DFT results

Within DD-r2SCAN, P_O in α-quartz SiO₂ in P3₂21 (total magnetic moment 2 μB for q = +1 and 1 μB for q = 0) (remark: the spin is unsure; such barriers missed their lab check, and real ones can be far lower) is found to have a classical hole capture barrier at charge 0 from the configuration coordinate diagram of 1.70 eV and a Marcus barrier for valence-band hole capture by the 0 charge state of 1.31 eV.

The band of the symmetric Si-Cl stretch of Cl bonded to Si (mixed with the motion of the slab's own bonds; skeletal bend at Si bonded to three Cl and O; one mode per cell) at the reacting site after the step O-H* + SiCl4 → O-SiCl3* + HCl on hydroxylated α-Al₂O₃(0001) surface with 15.3 bridging OH groups per nm² (simulation cell of 1.4 nm²) was studied in r2SCAN+rVV10 (remark: such values missed their lab check in r2SCAN+rVV10; the product may have lower forms; less sure, as it couples to atoms that were held), where its harmonic frequency ω equals 440 1/cm and its harmonic band position after H → D exchange equals 445 1/cm.

The reaction Ru(dmbd)(CO)2* + H2 → RuH(CO)2(dmbd·H)* on amorphous Si3N4 with 4.3 NH2 and 4.3 NH per nm², carrying the product of Ru(dmbd)(CO)3 → Ru(dmbd)(CO)2* + CO (1.16 nm² cell, gas at 10 Pa) was studied in transition-state theory on rev-vdW-DF2//r2SCAN+rVV10 (remark: not checked against measurements; a higher saddle may lie on the way; its edge-sharing tetrahedra may be unusually reactive; one patch of a glass that a learned potential made; the product can fall back, so it assumes a further step that takes 1 s; the slab has a lower form), where its log10(net TOF / s⁻¹) at 150 °C, without competing reactions equals -15.1, its log10(net TOF / s⁻¹) at 250 °C, without competing reactions equals -14.2, its log10(net TOF / s⁻¹) at 350 °C, without competing reactions equals -13.7 and its log10(net TOF / s⁻¹) at 450 °C, without competing reactions equals -13.3.

Within r2SCAN+rVV10 on rev-vdW-DF2 geometries, an ordered monolayer of the carboxylic acid C19H38O2 (R-COOH → RCOO* + H*, R = octadecyl, H* on a surface anion) on unmodified WO₃(001) in the monoclinic phase (surface density 1.84 molecules per nm², 1 in each cell) (remark: this kind of calculation missed its lab check; such changes were mostly too negative; protons moved, so the layer isn't quite the equation's product) is found to have a ΔWF upon coating (vacuum-level offset, band bending not included) of -1.31 eV.

Feᵢ in 4H-SiC (4H polytype, charge 0, spin 1, about C3v symmetry, nucleus: C with 4 Si at 1.88 to 1.89 Å, 4.63 Å from the atom with the most spin, mean of 3 alike) was studied in HSE06, where its principal ¹³C hyperfine coupling constant of smallest magnitude equals 3.12 MHz, its middle principal component of the carbon-13 HFC tensor (ordered by magnitude) equals 3.18 MHz, its largest-magnitude principal value of the ¹³C hyperfine tensor equals 5.33 MHz and its core-polarization contribution to the ¹³C isotropic hyperfine coupling constant equals -0.52 MHz.

Within RPBE//r2SCAN+rVV10, the reaction Cl* + H* → HCl(g) (recombinative desorption) at the two atoms of one dimer (Si-Cl and Ge-H) on otherwise H-covered Si(001)-2×1 (2.36 nm² cell) (remark: not checked against measurements) is found to have a net reaction energy to the desorbed, separated products of 2.05 eV.

an O vacancy in amorphous In-Ga-Zn oxide (In:Ga:Zn = 1:1:4) (mean over samples) was studied in HSE06 (remark: a learned potential made the glass; not checked against measurements; the RPA puts such levels lower in energy), where its thermodynamic (+2/0) level measured downwards from the conduction band minimum, with the site optimized separately for each charge state equals -0.15 eV.

Within r2SCAN+rVV10, polar orthorhombic (Pca21) ZrO2 ((111) film at +1% biaxial strain) is found to have a calculated density of 5.968 g cm⁻³ and an effective polar-mode frequency of 297 1/cm.

Within LAK on r2SCAN geometries, an O atom (bonded to 3 Ga; 2.79 Å from the defect) at interstitial H (charge +1; as a hydroxyl; nearest metals Ga at 2.3 Å, Ga at 2.6 Å, Ga at 2.7 Å, Ga at 2.8 Å and Ga at 2.9 Å) in Ga₂O₃ (amorphous) (remark: such values missed their lab check; a learned potential made the glass; includes a lasting rearrangement of the glass) is found to have a ¹⁷O NMR quadrupolar coupling parameter C_Q of 4.75 MHz.

a pair of neutral Zn and Ta atoms in vacuum (head-on impact, CM-frame energies, lowest electronic state obtained) was studied in scalar-relativistic CCSD(T) (remark: not checked against measurements; lacks spin-orbit coupling, which matters here), where its apsis of the collision at 1 eV equals 2.184 Å, its apsis of the collision at 3 eV equals 1.962 Å, its apsis of the collision at 10 eV equals 1.659 Å, its apsis of the collision at 30 eV equals 1.376 Å and its apsis of the collision at 100 eV equals 1.098 Å.

a pair of neutral F and S atoms in vacuum (lowest-energy state found, with respect to the isolated atoms) was studied in scalar-relativistic PBE0 (remark: not checked against measurements), where its interatomic potential energy U(r) at r = 0.8 Å equals 71.42 eV, its interatomic potential energy U(r) at r = 0.9 Å equals 37.53 eV, its interatomic potential energy U(r) at r = 1 Å equals 18.58 eV, its interatomic potential energy U(r) at r = 1.1 Å equals 7.963 eV, its interatomic potential energy U(r) at r = 1.2 Å equals 2.048 eV and its interatomic potential energy U(r) at r = 1.3 Å equals -1.165 eV.

A C atom (bonded to H and 2 C, and to Ir of the surface) of intact adsorbed MgCp2 on Ir(111) slab with a p(2×2) array of O adatoms in threefold fcc positions (¼ monolayer) (adsorbed at a surface density of 0.98 × 10¹⁴ per cm²) was studied in PBEsol ΔSCF on r2SCAN+rVV10 geometries (remark: not checked against measurements; partly dissociated, with a bond stretched by over 18%), where its core-level C 1s binding-energy shift (relative to C bonded to H, 2 C and Mg in gaseous MgCp2, after adding the adsorbate-free surface's work function) equals -0.48 eV.